{"formula": "cubic lithium cobalt sulfide (LiCo₅S₈)", "sg": "F-43m, No. 216", "xc": "DFT-HSE06", "calculated gap of one spin [eV]": 1.99}
{"formula": "cubic barium yttrium hafnium oxide (Ba₂YHfO₆)", "sg": "Fm-3m, No. 225", "xc": "DFT-HSE06", "calculated gap of one spin [eV]": 6.31}